| Formula | Space group | Case | Theory | Net spin moment of the cell [μB] | Largest spin moment on one atom [μB] |
|---|---|---|---|---|---|
| silver cadmium aluminum telluride AgCd$_2$AlTe$_4$ | I$\bar{4}$2m | Bi replacing Te ($\mathrm{Bi_{Te}}$), substitution level 1/16 | TASK | 1.003 | 0.312 |